Calculations on CuGaAsCl (Cc) with PBE yield an energy of formation of -0.31 eV per atom.
With SevenNet-l3i5+D3(BJ) (machine-learned potential), we obtain for MgZnO2 (P3m1) an energy of formation of -2.08 eV per atom.